{"compound": "Ru at the coincidence interface of Rh(111) with bcc Ta(110)", "system": "most stable site, one solute atom per 0.75 nm², matched at 6:5 surface cells, rotated by 19.5°, Ta strained by -0.4% and -2.4%", "method": "r2SCAN", "remark": "an idealized interface, with no sites tried inside the Ta", "shortest Ru–Rh interatomic distance involving the solute [Å]": 2.64, "Q_Bader(Ru solute) [e]": 0.23, "Voronoi volume of the Ru solute [Å^3]": 13.6}